Compound, Space group, Method, Bulk modulus B0 [GPa]
Cu2TlGaSe4, I-42m, N12, 57
Ra2YSbO6, "Fm-3m, No. 225", r²SCAN, 140